Relaxed structures from a DFT study of the reaction O-Sn(tBu)(NMe2)2* + NH3 → O-Sn(tBu)(NH2)(NMe2)* + HNMe2 (co-reactant's ligand exchange; following O-H* + Sn(tBu)(NMe2)3 → O-Sn(tBu)(NMe2)2* + HNMe2; the grafted Sn is bonded to one O of the surface) on α-cristobalite SiO2(101) with 4.9 single silanols per nm²

They can include metastable forms, forms that only their symmetry keeps from distorting, and reference structures, such as a clean host or a free molecule. Many lattices were held, and may come from another functional. Learned potentials proposed many of the starting structures, and made any amorphous part.

A slab (8 C, 36 H, 2 N, 64 O, 32 Si and 1 Sn atoms), relaxed in r2SCAN+rVV10 with the first 40 atoms held:
143
Lattice="12.8567 0 0 -2.0524 12.6918 0 0 0 25" pbc="T T F"
H 7.08 2.814 6
H 3.353 5.987 6
H -0.375 9.16 6
H 8.755 12.333 6
H 1.73 0.184 6.474
H 10.859 3.357 6.474
H 7.132 6.53 6.474
H 3.405 9.703 6.474
O 5.86 1.102 7.332
O 2.133 4.275 7.332
O 11.262 7.448 7.332
O 7.535 10.621 7.332
Si 6.589 2.542 7.355
Si 2.862 5.715 7.355
Si -0.866 8.888 7.355
Si 8.264 12.061 7.355
Si 2.254 0.295 7.843
O 9.267 0.518 7.774
Si 11.383 3.467 7.843
O 5.539 3.691 7.774
Si 7.656 6.64 7.843
O 1.812 6.864 7.774
Si 3.929 9.813 7.843
O 10.941 10.037 7.774
O 0 2.816 7.898
O 9.129 5.989 7.898
O 5.402 9.162 7.898
O 1.675 12.335 7.898
Si 5.232 0.017 8.345
O 2.383 1.84 8.29
Si 1.505 3.19 8.345
O 11.512 5.013 8.29
Si 10.634 6.363 8.345
O 7.785 8.186 8.29
Si 6.907 9.536 8.345
O 4.058 11.358 8.29
O 7.806 2.577 8.414
O 4.078 5.75 8.414
O 0.351 8.923 8.414
O 9.481 12.096 8.414
Si 10.776 11.239 8.845
Si 9.109 1.721 8.853
O 10.409 2.68 8.865
Si 5.376 4.888 8.855
O 6.68 5.845 8.867
Si 1.652 8.066 8.855
O 2.955 9.02 8.866
O -0.774 12.189 8.868
O 5.244 0.647 9.838
O 1.523 3.859 9.805
O 10.674 7.002 9.825
O 6.926 10.169 9.829
O 5.178 4.287 10.345
O 10.526 10.656 10.33
O 8.948 1.153 10.356
O 1.467 7.5 10.361
O 0.127 2.141 11.215
Si 0.875 3.579 11.246
O 9.208 5.323 11.211
O 5.49 8.492 11.248
O 1.761 11.647 11.215
Si 4.602 0.372 11.298
Si 9.996 6.739 11.257
Si 6.267 9.917 11.278
O -0.173 4.759 11.6
O 8.973 7.939 11.595
O 5.256 11.118 11.632
O 3.582 1.569 11.684
Si 11.055 10.84 11.844
Si 9.421 1.361 11.893
Si 5.659 4.489 11.879
Si 1.932 7.698 11.901
O -0.338 10.188 11.996
O 7.142 3.895 12.115
O 10.901 0.769 12.157
O 5.773 6.058 12.235
O 3.405 7.092 12.16
O -1.659 12.399 12.247
O 9.532 2.929 12.282
O 2.057 3.635 12.337
O 2.019 9.251 12.331
O 5.765 0.358 12.425
Si 12.46 1.114 12.365
Si 8.68 4.295 12.356
O 11.145 6.75 12.4
Si 4.963 7.446 12.375
O 7.44 9.92 12.396
Si 1.181 10.64 12.351
Si -0.387 5.885 12.744
Si 8.761 9.061 12.745
O 8.368 0.578 12.826
Si 3.33 2.734 12.787
O 0.881 6.887 12.839
O 10.03 10.062 12.833
Si 5.067 12.235 12.8
O 4.637 3.698 12.856
O -0.111 1.8 13.819
O 8.886 5.021 13.811
O 1.297 11.393 13.753
O 5.205 8.078 13.852
H 0.834 1.862 14.06
H 9.793 4.986 14.149
H 6.116 8.304 14.087
O 2.842 2.156 14.212
O -0.717 5.161 14.17
H 8.658 7.377 14.207
O 8.471 8.325 14.173
H -0.389 4.258 14.277
O 4.998 11.593 14.273
H -0.602 9.297 14.506
H 4.297 10.975 14.594
H -1.454 11.769 14.711
H 3.302 1.473 14.803
H 2.222 8.568 14.904
H 5.865 0.564 15.333
C -0.732 9.222 15.59
H 3.771 8.195 15.651
Sn 1.432 11.322 15.718
H 5.286 2.168 15.821
C 2.843 8.758 15.784
H 11.095 8.878 15.758
C -1.573 11.569 15.778
N 3.153 10.19 15.892
H 10.275 11.155 15.917
H -0.055 8.452 15.969
N 3.891 0.624 16.098
C 5.277 1.1 16.079
C -0.549 10.564 16.297
H -1.537 12.525 16.307
H 2.324 8.367 16.674
H 4.944 9.885 16.928
H 5.768 0.991 17.056
H 3.156 2.335 17.067
C 4.002 10.432 17.058
H 4.248 11.492 17.141
H 2.107 0.92 17.195
C 3.15 1.245 17.196
C -0.649 10.397 17.809
H 3.552 10.092 18.005
H 11.21 10.014 18.062
H 3.584 1.022 18.182
H 0.083 9.68 18.194
H -0.518 11.344 18.342

A slab (8 C, 36 H, 2 N, 64 O, 32 Si and 1 Sn atoms), relaxed in r2SCAN+rVV10 with the first 40 atoms held:
143
Lattice="12.8567 0 0 -2.0524 12.6918 0 0 0 27.5" pbc="T T F"
H 7.08 2.814 6
H 3.353 5.987 6
H -0.375 9.16 6
H 8.755 12.333 6
H 1.73 0.184 6.474
H 10.859 3.357 6.474
H 7.132 6.53 6.474
H 3.405 9.703 6.474
O 5.86 1.102 7.332
O 2.133 4.275 7.332
O 11.262 7.448 7.332
O 7.535 10.621 7.332
Si 6.589 2.542 7.355
Si 2.862 5.715 7.355
Si -0.866 8.888 7.355
Si 8.264 12.061 7.355
Si 2.254 0.295 7.843
O 9.267 0.518 7.773
Si 11.383 3.467 7.843
O 5.539 3.691 7.773
Si 7.656 6.64 7.843
O 1.812 6.864 7.773
Si 3.929 9.813 7.843
O 10.941 10.037 7.773
O 0 2.816 7.898
O 9.129 5.989 7.898
O 5.402 9.162 7.898
O 1.675 12.335 7.898
Si 5.232 0.017 8.345
O 2.383 1.84 8.29
Si 1.505 3.19 8.345
O 11.512 5.013 8.29
Si 10.634 6.363 8.345
O 7.785 8.186 8.29
Si 6.907 9.536 8.345
O 4.058 11.358 8.29
O 7.806 2.577 8.414
O 4.078 5.75 8.414
O 0.351 8.923 8.414
O 9.481 12.096 8.414
Si 10.776 11.239 8.845
Si 9.109 1.721 8.853
O 10.408 2.68 8.865
Si 5.376 4.888 8.855
O 6.68 5.845 8.867
Si 1.652 8.066 8.855
O 2.955 9.02 8.866
O -0.774 12.189 8.868
O 5.246 0.65 9.837
O 1.52 3.86 9.804
O 10.676 7.002 9.825
O 6.925 10.167 9.83
O 5.177 4.287 10.345
O 10.522 10.656 10.329
O 8.95 1.152 10.357
O 1.468 7.5 10.361
O 0.13 2.141 11.22
Si 0.876 3.581 11.247
O 9.211 5.324 11.213
O 1.764 11.648 11.21
Si 4.604 0.374 11.297
Si 9.998 6.739 11.258
O 5.492 8.494 11.254
Si 6.269 9.917 11.281
O -0.173 4.76 11.603
O 8.975 7.939 11.596
O 5.259 11.119 11.636
O 3.583 1.57 11.684
Si 11.055 10.84 11.841
Si 9.423 1.361 11.894
Si 5.66 4.488 11.879
Si 1.933 7.698 11.901
O -0.337 10.187 11.985
O 7.144 3.895 12.112
O 10.903 0.769 12.159
O 5.773 6.057 12.233
O 3.406 7.093 12.162
O -1.657 12.398 12.246
O 9.534 2.929 12.281
O 2.062 3.642 12.332
O 2.021 9.253 12.328
Si 1.181 10.641 12.343
O 5.766 0.359 12.424
Si 12.462 1.113 12.367
Si 8.682 4.295 12.356
O 11.147 6.75 12.402
Si 4.964 7.445 12.378
O 7.444 9.92 12.397
Si -0.385 5.886 12.747
Si 8.763 9.06 12.746
O 8.369 0.58 12.828
Si 3.331 2.736 12.785
O 0.882 6.889 12.841
O 10.034 10.06 12.833
Si 5.069 12.237 12.803
O 4.64 3.697 12.857
O 1.29 11.397 13.743
O -0.108 1.796 13.823
O 8.885 5.019 13.812
O 5.206 8.072 13.857
H 0.838 1.864 14.06
H 6.116 8.298 14.092
O 2.834 2.159 14.207
H 9.791 4.982 14.153
O -0.712 5.163 14.175
H 8.66 7.376 14.208
O 8.474 8.324 14.174
H -0.386 4.26 14.281
O 4.997 11.597 14.276
H -0.611 9.291 14.508
H 4.292 10.985 14.602
H -1.472 11.761 14.71
H 3.288 1.474 14.802
H 2.241 8.572 14.903
H 5.844 0.579 15.314
C -0.735 9.219 15.593
H 3.784 8.217 15.669
Sn 1.419 11.327 15.708
H 5.257 2.182 15.797
C 2.851 8.773 15.788
H 11.095 8.868 15.767
C -1.589 11.561 15.778
N 3.148 10.208 15.89
H 10.263 11.141 15.918
H -0.052 8.454 15.971
N 3.873 0.63 16.089
C 5.256 1.115 16.06
C -0.557 10.564 16.296
H -1.557 12.518 16.305
H 2.325 8.384 16.676
H 5.753 1.014 17.035
H 4.929 9.922 16.951
H 3.135 2.338 17.058
C 3.983 10.468 17.063
H 4.225 11.53 17.135
H 2.092 0.919 17.192
C 3.134 1.249 17.189
C -0.652 10.401 17.808
H 3.524 10.14 18.009
H 11.209 10.016 18.067
H 3.573 1.028 18.173
H 0.083 9.686 18.193
H -0.521 11.349 18.339

A slab (8 C, 39 H, 3 N, 64 O, 32 Si and 1 Sn atoms), relaxed in r2SCAN+rVV10 with the first 40 atoms held:
147
Lattice="12.8567 0 0 -2.0524 12.6918 0 0 0 27.5" pbc="T T F"
H 7.08 2.814 6
H 3.353 5.987 6
H -0.375 9.16 6
H 8.755 12.333 6
H 1.73 0.184 6.474
H 10.859 3.357 6.474
H 7.132 6.53 6.474
H 3.405 9.703 6.474
O 5.86 1.102 7.332
O 2.133 4.275 7.332
O 11.262 7.448 7.332
O 7.535 10.621 7.332
Si 6.589 2.542 7.355
Si 2.862 5.715 7.355
Si -0.866 8.888 7.355
Si 8.264 12.061 7.355
Si 2.254 0.295 7.843
O 9.267 0.518 7.773
Si 11.383 3.467 7.843
O 5.539 3.691 7.773
Si 7.656 6.64 7.843
O 1.812 6.864 7.773
Si 3.929 9.813 7.843
O 10.941 10.037 7.773
O 0 2.816 7.898
O 9.129 5.989 7.898
O 5.402 9.162 7.898
O 1.675 12.335 7.898
Si 5.232 0.017 8.345
O 2.383 1.84 8.29
Si 1.505 3.19 8.345
O 11.512 5.013 8.29
Si 10.634 6.363 8.345
O 7.785 8.186 8.29
Si 6.907 9.536 8.345
O 4.058 11.358 8.29
O 7.806 2.577 8.414
O 4.078 5.75 8.414
O 0.351 8.923 8.414
O 9.481 12.096 8.414
Si 5.38 4.897 8.847
Si 1.648 8.067 8.848
Si 10.778 11.24 8.848
Si 9.105 1.718 8.854
O 10.408 2.675 8.867
O 6.683 5.849 8.866
O 2.955 9.017 8.868
O -0.771 12.191 8.868
O 1.552 3.83 9.822
O 10.642 6.988 9.835
O 6.98 10.163 9.824
O 5.233 0.604 9.857
O 8.909 1.138 10.35
O 5.188 4.339 10.349
O 1.418 7.492 10.339
O 10.552 10.679 10.344
O 0.109 2.089 11.159
Si 0.87 3.518 11.244
O 5.464 8.536 11.228
Si 4.624 0.37 11.339
O 9.207 5.327 11.286
Si 10.002 6.739 11.294
Si 6.302 9.925 11.26
O 1.795 11.64 11.368
O -0.189 4.69 11.583
O 5.311 11.16 11.552
O 3.632 1.598 11.691
O 8.999 7.947 11.662
Si 9.403 1.333 11.88
Si 5.666 4.559 11.878
Si 1.932 7.635 11.863
Si 11.084 10.854 11.861
O 3.417 7.023 12.012
O -0.316 10.187 12.01
O 10.884 0.72 12.089
O 7.119 3.896 12.127
Si 12.429 1.095 12.327
O 9.511 2.898 12.264
O 5.806 6.119 12.284
Si 4.933 7.479 12.338
O 2.027 9.173 12.349
O -1.634 12.411 12.288
O 5.811 0.382 12.447
O 1.996 3.518 12.4
Si 8.666 4.269 12.393
O 11.19 6.722 12.395
O 7.436 9.892 12.411
Si 1.201 10.573 12.44
Si -0.371 5.816 12.733
Si 3.366 2.753 12.805
O 4.602 3.806 12.827
O 0.924 6.783 12.806
Si 8.79 9.089 12.799
O 10.046 10.103 12.844
Si 5.086 12.196 12.779
O 8.381 0.551 12.858
O -0.237 1.854 13.766
O 5.109 8.126 13.822
O 8.806 4.893 13.888
H 5.104 9.092 13.903
O 1.305 11.189 13.911
H 0.652 1.81 14.146
O 4.97 11.333 14.13
H 6.151 2.008 14.156
H -0.483 4.141 14.194
O -0.675 5.089 14.16
H 9.702 5.087 14.193
H -0.365 8.621 14.155
O 3.124 2.158 14.283
O 8.676 8.456 14.286
H 7.95 7.84 14.432
H 3.969 2.006 14.781
H 4.236 11.325 14.833
H -0.639 12.629 14.922
N 5.791 2.2 15.088
H 1.897 7.546 15.057
H 5.945 3.193 15.239
C -0.707 8.651 15.191
H -1.411 9.484 15.289
H 11.581 7.728 15.373
H 6.396 1.707 15.736
Sn 1.405 10.678 15.824
H 3.949 8.931 15.943
C 1.342 0.079 16.002
C 1.404 7.562 16.032
H 0.836 6.625 16.113
H 1.211 1.153 16.198
C 0.444 8.733 16.188
N 3.423 10.96 16.239
H -1.619 12.257 16.363
H 5.257 9.969 16.515
C 4.183 9.763 16.61
N 0.505 12.305 16.644
H 2.172 7.556 16.811
H 5.15 0.232 16.927
H 4.798 12.377 16.951
C 3.755 12.075 17.125
C -0.1 8.798 17.614
H 3.992 9.446 17.647
H -0.808 9.622 17.746
H -0.637 7.865 17.832
C 0.433 12.418 18.087
H 3.67 11.805 18.189
H 2.408 0.785 18.377
H 0.693 8.902 18.362
H -0.437 11.9 18.527
H 1.334 12.017 18.561

A slab (8 C, 39 H, 3 N, 64 O, 32 Si and 1 Sn atoms), relaxed in r2SCAN+rVV10 with the first 40 atoms held:
147
Lattice="12.8567 0 0 -2.0524 12.6918 0 0 0 27.5" pbc="T T F"
H 7.08 2.814 6
H 3.353 5.987 6
H -0.375 9.16 6
H 8.755 12.333 6
H 1.73 0.184 6.474
H 10.859 3.357 6.474
H 7.132 6.53 6.474
H 3.405 9.703 6.474
O 5.86 1.102 7.332
O 2.133 4.275 7.332
O 11.262 7.448 7.332
O 7.535 10.621 7.332
Si 6.589 2.542 7.355
Si 2.862 5.715 7.355
Si -0.866 8.888 7.355
Si 8.264 12.061 7.355
Si 2.254 0.295 7.843
O 9.267 0.518 7.773
Si 11.383 3.467 7.843
O 5.539 3.691 7.773
Si 7.656 6.64 7.843
O 1.812 6.864 7.773
Si 3.929 9.813 7.843
O 10.941 10.037 7.773
O 0 2.816 7.898
O 9.129 5.989 7.898
O 5.402 9.162 7.898
O 1.675 12.335 7.898
Si 5.232 0.017 8.345
O 2.383 1.84 8.29
Si 1.505 3.19 8.345
O 11.512 5.013 8.29
Si 10.634 6.363 8.345
O 7.785 8.186 8.29
Si 6.907 9.536 8.345
O 4.058 11.358 8.29
O 7.806 2.577 8.414
O 4.078 5.75 8.414
O 0.351 8.923 8.414
O 9.481 12.096 8.414
Si 1.647 8.066 8.847
Si 10.778 11.241 8.847
Si 9.104 1.716 8.858
O 10.408 2.673 8.866
Si 5.375 4.893 8.866
O 6.686 5.839 8.867
O 2.957 9.012 8.868
O -0.773 12.192 8.866
O 5.244 0.67 9.831
O 1.544 3.847 9.812
O 10.647 6.976 9.839
O 7.013 10.136 9.828
O 1.395 7.498 10.339
O 10.558 10.682 10.346
O 8.91 1.133 10.352
O 5.162 4.376 10.389
O 0.137 2.081 11.152
Si 0.889 3.515 11.238
O 5.591 8.405 11.225
O 1.863 11.56 11.152
Si 4.665 0.301 11.294
O 9.259 5.268 11.287
Si 10.021 6.699 11.299
Si 6.352 9.841 11.262
O 5.305 11.027 11.537
O -0.162 4.678 11.622
O 9.005 7.89 11.684
O 3.616 1.433 11.802
Si 9.385 1.28 11.895
Si 5.631 4.515 11.939
Si 1.934 7.638 11.854
Si -1.751 10.852 11.856
O 3.419 7.027 11.958
O -0.275 10.222 11.984
O 10.894 0.723 12.086
O 7.115 3.909 12.116
Si 12.435 1.097 12.321
O 9.46 2.84 12.324
O 2.057 3.509 12.347
O 2.043 9.175 12.345
Si 1.265 10.598 12.318
O -1.636 12.406 12.303
O 5.853 0.267 12.391
Si 8.663 4.242 12.401
O 11.211 6.711 12.398
Si 4.923 7.461 12.367
O 7.494 9.868 12.408
O 5.714 6.05 12.456
O 8.402 0.422 12.84
Si 3.342 2.652 12.834
Si -0.346 5.821 12.754
O 0.941 6.798 12.824
Si 8.835 9.053 12.807
O 10.103 10.057 12.842
Si 5.112 12.034 12.802
O 4.626 3.642 12.87
O 1.443 11.392 13.698
O -0.21 1.87 13.755
O 4.998 8.229 13.799
H 4.984 9.21 13.825
O 8.812 4.91 13.881
H 0.718 1.959 14.026
H 5.163 0.542 14.133
O 4.887 11.232 14.143
H -0.498 4.155 14.216
O -0.641 5.111 14.194
H 9.712 5.091 14.18
O 2.919 2.167 14.322
O 8.734 8.427 14.3
H -0.07 9.054 14.282
H 8.131 7.684 14.406
H 2.939 1.307 14.83
H 2.384 8.116 14.862
H -0.986 12.15 15.055
N 5.262 0.475 15.152
H 6.267 0.411 15.29
C -0.254 9.18 15.35
H -0.932 10.023 15.484
H 4.902 1.336 15.555
Sn 1.973 11.257 15.604
H -0.79 8.279 15.682
H 4.588 11.178 15.686
H 1.251 7.176 15.822
C 1.901 8.061 15.841
C -0.77 12.565 16.042
H 0.743 0.826 16.127
H 4.481 8.92 16.058
N 2.715 0.119 16.188
C 1.039 9.278 16.155
H 2.668 7.887 16.593
N 4.1 10.92 16.601
H -1.184 11.895 16.812
C 4.592 9.572 16.922
H 5.658 9.625 17.177
H 6.132 0.161 17.475
C 2.972 0.784 17.459
H 2.456 1.753 17.485
H 4.041 0.976 17.597
C 0.739 9.37 17.648
C 4.415 11.841 17.698
H 4.051 9.156 17.775
H 0.074 10.206 17.888
H 5.496 11.867 17.88
H 0.234 8.449 17.972
H 2.625 0.205 18.33
H 1.649 9.47 18.25
H 3.921 11.51 18.616

A slab (8 C, 39 H, 3 N, 64 O, 32 Si and 1 Sn atoms), relaxed in r2SCAN+rVV10 with the first 40 atoms held:
147
Lattice="12.8567 0 0 -2.0524 12.6918 0 0 0 27.5" pbc="T T F"
H 7.08 2.814 6
H 3.353 5.987 6
H -0.375 9.16 6
H 8.755 12.333 6
H 1.73 0.184 6.474
H 10.859 3.357 6.474
H 7.132 6.53 6.474
H 3.405 9.703 6.474
O 5.86 1.102 7.332
O 2.133 4.275 7.332
O 11.262 7.448 7.332
O 7.535 10.621 7.332
Si 6.589 2.542 7.355
Si 2.862 5.715 7.355
Si -0.866 8.888 7.355
Si 8.264 12.061 7.355
Si 2.254 0.295 7.843
O 9.267 0.518 7.773
Si 11.383 3.467 7.843
O 5.539 3.691 7.773
Si 7.656 6.64 7.843
O 1.812 6.864 7.773
Si 3.929 9.813 7.843
O 10.941 10.037 7.773
O 0 2.816 7.898
O 9.129 5.989 7.898
O 5.402 9.162 7.898
O 1.675 12.335 7.898
Si 5.232 0.017 8.345
O 2.383 1.84 8.29
Si 1.505 3.19 8.345
O 11.512 5.013 8.29
Si 10.634 6.363 8.345
O 7.785 8.186 8.29
Si 6.907 9.536 8.345
O 4.058 11.358 8.29
O 7.806 2.577 8.414
O 4.078 5.75 8.414
O 0.351 8.923 8.414
O 9.481 12.096 8.414
Si 10.773 11.239 8.84
Si 9.106 1.718 8.853
O 10.408 2.675 8.867
Si 5.379 4.894 8.855
O 6.683 5.848 8.867
Si 1.648 8.066 8.85
O 2.957 9.015 8.868
O -0.774 12.187 8.871
O 5.266 0.668 9.822
O 1.554 3.801 9.839
O 10.657 6.992 9.835
O 6.96 10.161 9.831
O 8.926 1.126 10.347
O 1.425 7.499 10.347
O 10.499 10.649 10.316
O 5.191 4.342 10.363
O 0.135 2.092 11.248
O 1.878 11.579 11.165
Si 4.65 0.337 11.277
Si 0.931 3.502 11.293
O 9.321 5.261 11.278
Si 10.057 6.702 11.303
O 5.588 8.443 11.265
Si 6.357 9.871 11.293
O 3.592 1.491 11.685
O -0.094 4.694 11.662
O 9.017 7.867 11.71
O 5.315 11.04 11.67
O -0.27 10.125 11.811
Si -1.737 10.788 11.796
Si 9.449 1.285 11.874
Si 5.711 4.491 11.891
Si 1.973 7.655 11.861
O 3.454 7.034 11.977
O 10.927 0.657 12.06
O 7.192 3.877 12.058
O -1.588 12.337 12.243
Si 12.473 1.019 12.348
O 9.565 2.841 12.291
O 2.079 9.202 12.331
Si 1.22 10.58 12.264
O 5.834 0.366 12.375
O 2.095 3.491 12.416
Si 8.732 4.223 12.382
O 5.797 6.036 12.37
O 11.254 6.727 12.394
Si 4.974 7.422 12.367
O 7.537 9.889 12.399
O 8.428 0.486 12.839
Si 3.433 2.658 12.802
O 4.702 3.652 12.833
Si -0.302 5.849 12.774
O 0.983 6.831 12.845
Si 8.856 9.046 12.815
O 10.154 10.013 12.836
Si 5.088 12.193 12.785
O 1.2 11.363 13.648
O -0.137 1.663 13.828
O 8.849 4.869 13.869
O 5.119 8.079 13.852
H 4.922 9.021 13.95
H 9.74 5.058 14.19
O -0.621 5.167 14.222
O 4.824 11.464 14.207
O 3.306 2.041 14.303
H -0.306 4.262 14.337
O 8.727 8.475 14.326
H 0.485 1.167 14.398
H 2.545 1.459 14.479
H 7.997 7.87 14.495
H -0.001 8.802 14.516
H 4.093 11.853 14.782
H 2.553 8.859 14.932
H 11.015 11.359 14.993
C -0.115 8.737 15.602
Sn 1.126 11.505 15.598
N 1.546 0.132 15.759
H 4.894 0.771 15.779
H -0.082 7.669 15.859
H -1.109 9.109 15.863
C -1.743 12.022 15.857
N 2.919 12.454 15.89
H 10.239 12.684 15.869
C 2.364 8.854 16.01
H 5.543 10.85 16.024
H 2.382 7.803 16.333
C 1.002 9.457 16.351
H 3.186 9.375 16.512
H 5.436 8.591 16.587
H -1.786 11.413 16.774
H 3.371 12.235 16.775
C 1.636 1.043 16.909
H 2.562 1.621 16.865
H 0.798 1.751 16.879
H 7.067 9.163 16.999
N 5.514 10.643 17.02
C 5.992 9.282 17.224
H 7.421 11.513 17.475
H 6.036 12.628 17.453
C 6.347 11.613 17.714
H 1.588 0.522 17.878
C 0.759 9.444 17.855
H -0.195 9.907 18.127
H 0.723 8.402 18.2
H 5.835 8.986 18.267
H 1.56 9.943 18.408
H 6.238 11.49 18.796

A slab (8 C, 39 H, 3 N, 64 O, 32 Si and 1 Sn atoms), relaxed in r2SCAN+rVV10 with the first 40 atoms held:
147
Lattice="12.8567 0 0 -2.0524 12.6918 0 0 0 27.5" pbc="T T F"
H 7.08 2.814 6
H 3.353 5.987 6
H -0.375 9.16 6
H 8.755 12.333 6
H 1.73 0.184 6.474
H 10.859 3.357 6.474
H 7.132 6.53 6.474
H 3.405 9.703 6.474
O 5.86 1.102 7.332
O 2.133 4.275 7.332
O 11.262 7.448 7.332
O 7.535 10.621 7.332
Si 6.589 2.542 7.355
Si 2.862 5.715 7.355
Si -0.866 8.888 7.355
Si 8.264 12.061 7.355
Si 2.254 0.295 7.843
O 9.267 0.518 7.773
Si 11.383 3.467 7.843
O 5.539 3.691 7.773
Si 7.656 6.64 7.843
O 1.812 6.864 7.773
Si 3.929 9.813 7.843
O 10.941 10.037 7.773
O 0 2.816 7.898
O 9.129 5.989 7.898
O 5.402 9.162 7.898
O 1.675 12.335 7.898
Si 5.232 0.017 8.345
O 2.383 1.84 8.29
Si 1.505 3.19 8.345
O 11.512 5.013 8.29
Si 10.634 6.363 8.345
O 7.785 8.186 8.29
Si 6.907 9.536 8.345
O 4.058 11.358 8.29
O 7.806 2.577 8.414
O 4.078 5.75 8.414
O 0.351 8.923 8.414
O 9.481 12.096 8.414
Si 9.108 1.721 8.848
Si 5.38 4.892 8.846
O 10.409 2.678 8.864
O 6.679 5.851 8.864
Si 1.65 8.066 8.85
O 2.955 9.019 8.868
Si 10.777 11.239 8.852
O -0.772 12.188 8.868
O 1.558 3.838 9.818
O 10.679 7.009 9.82
O 6.902 10.171 9.835
O 5.224 0.602 9.854
O 8.934 1.149 10.346
O 5.21 4.285 10.331
O 1.441 7.48 10.341
O 10.54 10.679 10.349
O 0.177 2.071 11.177
Si 0.899 3.521 11.248
O 9.197 5.332 11.192
Si 4.619 0.385 11.34
Si 10.007 6.734 11.252
O 5.458 8.541 11.287
Si 6.27 9.944 11.305
O 1.8 11.649 11.401
O -0.189 4.672 11.58
O 8.998 7.938 11.607
O 3.61 1.607 11.67
O 5.29 11.157 11.709
Si 9.449 1.372 11.864
Si 5.697 4.524 11.854
Si 1.932 7.63 11.874
Si 11.079 10.828 11.868
O -0.316 10.169 11.991
O 10.921 0.747 12.084
O 7.162 3.896 12.136
O 3.411 7.013 12.069
O 9.581 2.943 12.232
O 5.832 6.098 12.182
Si 12.47 1.087 12.343
Si 8.71 4.294 12.342
O 2.021 9.169 12.348
O -1.636 12.379 12.315
O 5.815 0.446 12.428
O 2.033 3.569 12.393
O 11.165 6.699 12.383
Si 4.941 7.435 12.354
O 7.46 9.914 12.402
Si 1.193 10.566 12.449
Si -0.385 5.803 12.72
O 8.412 0.633 12.84
Si 3.38 2.756 12.8
O 4.647 3.777 12.824
O 0.902 6.779 12.798
Si 8.775 9.052 12.761
O 10.049 10.048 12.847
Si 5.096 12.309 12.844
O -0.183 1.846 13.78
O 8.933 4.997 13.804
O 5.064 8.005 13.87
O 1.264 11.154 13.934
H 9.845 4.962 14.13
O -0.721 5.074 14.144
H -0.429 8.56 14.149
H 0.711 1.803 14.151
H -0.45 4.147 14.209
H 8.677 7.371 14.225
H 5.94 8.287 14.162
O 8.484 8.316 14.185
O 3.113 2.153 14.267
O 5.012 11.764 14.347
H 6.048 2.545 14.528
H 3.959 1.945 14.77
H 4.236 11.372 14.847
H -0.619 12.621 14.975
H 6.14 1.041 15.148
H 1.814 7.449 15.061
N 5.652 1.93 15.236
C -0.775 8.58 15.184
H -1.479 9.412 15.286
H 11.519 7.652 15.36
H 3.91 8.827 15.798
Sn 1.364 10.593 15.835
C 1.328 7.483 16.039
C 1.355 0.053 16.057
H 5.903 2.323 16.137
H 0.757 6.549 16.142
C 0.373 8.66 16.185
N 3.377 10.822 16.249
H 1.269 1.128 16.27
H 5.214 9.826 16.436
H -1.634 12.266 16.396
C 4.142 9.605 16.526
N 0.486 12.207 16.702
H 2.102 7.489 16.81
H 4.764 12.197 17.02
H 5.117 0.043 17.075
C 3.728 11.876 17.199
H 3.967 9.217 17.542
C -0.178 8.73 17.608
H -0.878 9.56 17.737
H -0.724 7.8 17.822
C 0.411 12.289 18.147
H 3.665 11.535 18.244
H 0.613 8.825 18.359
H 2.465 0.65 18.468
H -0.502 11.827 18.563
H 1.272 11.804 18.617
